DFT results

clean Cu(111) surface, intact adsorbed Si(OEt)4, adsorption density 0.67 nm⁻² by r²SCAN on r²SCAN+rVV10 geometries -> work function of the adsorbate-covered surface 3.40 eV
pristine TiN(100), intact adsorbed SiBr4, adsorption density 0.86 nm⁻² by r²SCAN on r²SCAN+rVV10 geometries (remark: partly dissociated, with a bond stretched by over 18%; at best metastable, as a reacted form is lower) -> work function of the adsorbate-covered surface 4.62 eV
bare Ta(110), adsorbed product of the step TiCl3* → TiCl2* + Cl* (earlier: TiCl4 dissociates at its bond to Cl), coverage 0.81 per nm² by r²SCAN on r²SCAN+rVV10 geometries (remark: may be in another magnetic state; the product may have lower forms) -> work function of the adsorbate-covered surface 4.04 eV
clean Al(111) surface, intact adsorbed HCOOH, adsorption density 0.91 nm⁻² by r²SCAN on r²SCAN+rVV10 geometries -> work function of the adsorbate-covered surface 3.85 eV